Computed values

Reacted Zr(OiPr)4 (turned into C12H29O4Zr (with H from the slab, on O)) on α-cristobalite SiO2(101) with 4.9 single silanols per nm² (coverage 0.61 per nm²) was studied in r2SCAN on r2SCAN+rVV10 geometries (remark: other products may be lower), where its ΔE$_{vac}$ relative to the adsorbate-free surface equals -0.21 eV.
Within r2SCAN on r2SCAN+rVV10 geometries, the adsorbed product of the step O-H* + Ga(NMe2)3 → O-Ga(NMe2)2* + HNMe2 on surface-hydroxylated m-HfO$_{2}$($\bar{1}$11) (2.3 OH_t and 2.3 OH_br per nm²) (coverage 0.76 per nm²) (remark: the product may have lower forms) is found to have a ΔE$_{vac}$ relative to the adsorbate-free surface of -0.61 eV.